Compound, Symmetry, System, Method, Result
tetragonal O6Pb2ScTa, #123, P = 16 GPa, r2SCAN meta-GGA, lattice constant a 3.959 Å; lattice constant c 7.967 Å; density 9.792 g/cm³; mean distance to the nearest neighbour 2.098 Å; shortest distance from Pb to its first shell of neighbours 2.650 Å; longest distance from Pb to its first shell of neighbours 2.975 Å
triclinic C2H6N10S2, #2, (001) in-plane biaxial strain of -0.5%, HSE06+D3, lattice constant a 5.410 Å; lattice constant b 5.795 Å; lattice constant c 7.151 Å; density 1.834 g/cm³; mean distance to the nearest neighbour 1.249 Å; shortest distance from C to its first shell of neighbours 1.326 Å
rhombohedral AsCl3, #148, P = 2 GPa, HSE06+D3, lattice constant a 6.284 Å; lattice constant c 18.70 Å; density 2.825 g/cm³; mean distance to the nearest neighbour 2.192 Å; shortest distance from Cl to its first shell of neighbours 2.192 Å; longest distance from Cl to its first shell of neighbours 2.192 Å
Sr2Rh2GeSi, P4mm, -, r2SCAN meta-GGA, lattice constant a 4.109 Å; lattice constant c 8.938 Å; density 5.301 g/cm³; mean distance to the nearest neighbour 2.676 Å